Task: estimate the HISS+SOC result for a neutral Te vacancy (site 5 of 7) in CdZn6Te7 (R3m) (42-atom cell).
Answer: calculated widest gap near the Fermi level 1.820 eV and calculated gap between filled and empty levels 1.820 eV

Task: estimate the r²SCAN result for a Hg_Cd center (site 5 of 6) in Cd6SSe2Te3 (Cm) (site fraction 1/18).
Answer: substitution energy 1.11 eV